r2SCAN+rVV10 predicts that the NdPt2In7(103) surface (I4/mmm, tetragonal) has a workfunction of 3.69 eV.

r2SCAN meta-GGA gives the Mn5Ga2Si(112) surface (I4/mmm, tetragonal) a workfunction of 4.23 eV.

r2SCAN meta-GGA gives the Sc3RuC4(112) surface (Immm, orthorhombic) a workfunction of 3.49 eV.

r2SCAN meta-GGA gives the (211) surface of TaCu3 (Fm-3m) a workfunction of 4.46 eV.

r2SCAN meta-GGA gives the (210) surface of Co2GaAl (Fm-3m) a workfunction of 4.36 eV.

r2SCAN meta-GGA predicts that the MnFe4(115) surface (Fmmm, orthorhombic) has a workfunction of 4.65 eV.

r2SCAN meta-GGA predicts that the MgRh2P(101) surface (Pnma, orthorhombic) has a workfunction of 3.94 eV.

r2SCAN meta-GGA gives the (10-11) surface of LaMg2Bi2 (P-3m1) a workfunction of 3.05 eV.

r2SCAN meta-GGA gives the L12 Pt3In(111) surface (Pm-3m, cubic) a workfunction of 4.90 eV.

r2SCAN meta-GGA gives the Fe6CoAl(112) surface (P4/mmm, tetragonal) a workfunction of 4.82 eV.

r2SCAN meta-GGA gives the (10-11) surface of YGa2 (P6/mmm) a workfunction of 4.09 eV.

r2SCAN meta-GGA predicts that the Ti7Sn3H2(010) surface (Cmmm, orthorhombic) has a workfunction of 4.01 eV.